First-principles data

crystal	space group	functional	result	expt.
PbPd(CN)₄	P2/c, #13	HSE06	calculated band gap 3.48 eV	-
L12 Fe₃Ge	-	r2SCAN	magnetic moment 1.95 μB/atom	saturation moment per atom = 1.65 μB (cubic)
hunchunite (Au₂Pb)	-	r2SCAN	magnetic moment 0.00 μB/atom	-
ZnBe₄S₅ (zinc beryllium sulfide)	Cmc2₁, #36	HSE06	calculated least direct gap 4.93 eV; density 2.84 g/cm³; energy above competing phases 22 meV/atom	-